| Compound | Space group | Theory | Remark | Result |
|---|---|---|---|---|
| TlAlPAs | P-4m2 | PET-MAD-S 1.6 (machine-learned potential) | without LO-TO splitting | highest-frequency Γ mode without LO–TO splitting 399 cm⁻¹ |
| TiBiS2 | P-6m2, no. 187 | LDA (VWN) | - | calculated energy band gap 0.00 eV |